Calculated properties

* PtSSe (R-3m), two-dimensional (2D) nanosheet, 2-layer-thick film: MS1 ionization potential 6.33 eV
* Mn2TiS6, neutral Mn vacancy in a sheet, supercell of 27 atoms: HSE06 (remark: doubtful) ionization potential 6.15 eV
* AgFr2SbCl6 (Fm-3m), neutral H in an interstitial position, supercell of 30 atoms: DD-RSH-CAM calculated width of the largest electronic gap close to E_F 3.350 eV, calculated highest occupied to lowest unoccupied eigenvalue gap 3.350 eV, total spin magnetic moment of the cell 1 μB, largest local magnetic moment (spin contribution) 0.842 μB
* VZnO3 (Cmcm), (010) slab, 10.2 Å thick layer: HSEsol ionization potential 7.04 eV
* InHfMg2 (P4/mmm), Cd incorporated on the In sublattice, 1 in every 8 substituted: SevenNet-0 (machine-learned potential) substitutional energy 0.36 eV
* W12AlNb2 (I4/m): PBEsol+DMFT largest screened d-shell local moment in the paramagnetic phase 0.032 μB, largest instantaneous d-electron local moment 1.696 μB, quasiparticle mass enhancement 1.011
* Ga3ZnCo4 (R-3m), (11-20) slab, 10.0 Å thick layer: r2SCAN (remark: doubtful: the cells may be in different spin or electronic states, so their differences needn't come from the stated change) surface energy 1.96 J/m^2
* PdNb2Zr2 (I4/mmm): r2SCAN cell volume per atom 19.0 Å^3/atom
* Ta2S, two-dimensional (2D) nanosheet: PBEsol+U calculated highest occupied to lowest unoccupied eigenvalue gap 0.000 eV
* W6NbTa (Imm2), (100) slab, 7.9 Å thick layer: r2SCAN mean density of states in a window of roughly ±0.2 eV centred on E_F 0.894 states/eV per atom
* Ag2ClBr (Fmm2), (100) slab, 16.8 Å thick layer: HSE06 mean distance to the closest neighbouring atom 2.584 Å, height difference between the highest and lowest nuclei in the film 15.89 Å, minimum distance between any two atoms 2.452 Å
* CrNb (Pm-3m), (110) slab, 10.8 Å thick layer: PBEsol mean density of states in a window of roughly ±0.2 eV centred on E_F 1.125 states/eV per atom